Simulation summary

1. AuAlTe (C2/m): r2SCAN+SOC (remark: The undoped crystal's own electrons and holes change the coefficient by 10 μV/K or more up to 10²⁰ per cm³ at 300 K, up to 10²⁰ at 600 K and up to 10²⁰ at 900 K, and the second set's often at heavier doping and lower temperature too. Those values, of which some even have their sign reversed, hang on the overlap, and on giving electrons and holes the same relaxation time. r2SCAN can close a real gap. HSE06 gives these bands no gap) Seebeck coefficient S of the undoped material in its most conductive direction at 300 K 1 uV/K, Seebeck coefficient S of the undoped material in its most conductive direction at 600 K 4 uV/K, Seebeck coefficient S of the undoped material in its most conductive direction at 900 K 12 uV/K, undoped Seebeck coefficient along the second-best conducting direction at 300 K 6 uV/K, undoped Seebeck coefficient along the second-best conducting direction at 600 K 16 uV/K, undoped Seebeck coefficient along the second-best conducting direction at 900 K 25 uV/K
2. Nb2Se9 (P-1): HSE06+SOC Seebeck coefficient S of the undoped material in its most conductive direction at 900 K -823 uV/K, undoped Seebeck coefficient along the second-best conducting direction at 900 K 75 uV/K, intrinsic Seebeck coefficient along the least conductive principal axis at 900 K -122 uV/K